Simulation summary

When a Zn atom (bonded to 4 O at 1.95 to 2.09 Å) (the higher in coupling of 2 such) in amorphous GaZnO_x (Ga/Zn = 1/5) (defect-free, quenched sample 6) is calculated with r2SCAN with semicore states (remark: such values missed their lab check; a learned potential made the glass), the quadrupole coupling C_Q of ⁶⁷Zn is 42.4 MHz.